DFT results

1. N8SiTi5 [F-43m], (001)-plane biaxial strain: +2%: mBJ mh* (harmonic average over directions) 0.832 m₀
2. Cd2Cs2S5Sb2Se [Cm]: PET-MAD-S 1.6 (machine-learned potential) lowest optical-branch frequency at the BZ center (negative for an imaginary mode) -109.0 cm^-1
3. HfO8Ti2V [P-4m2], (001)-plane biaxial strain: +2.4%: PET-OMat-S (machine-learned potential) average volume per atom 12.5 Å3/atom
4. face-centered cubic cobalt, uniaxially strained by +1.5% along [111], zero transverse strain: WC magnetization M 1.67 Bohr magnetons per atom; vs measured: unstrained Co (fcc, Fm-3m): saturation moment per atom 1.7 μB (bulk phase value)
5. Mg2ZnO3 [P-3m1], -1.2% uniaxial strain along [0001]: RPBE+D4 strain energy per atom 1.257 meV atom⁻¹, axial stress under uniaxial loading (tensile positive) -3.410 GPa
6. Al6PdZn [Pmmm]: DFT (LDA) electronic density of states near the Fermi level (within about 0.2 eV) 0.347 states/eV per atom
7. AuZn2 [I4/mmm]: BLYP average volume per atom 16.3 Å3/atom
8. Mg6S4TeSe [P3]: DFT-PBEsol (remark: doubtful) mh* (harmonic average over directions) 0.699 m₀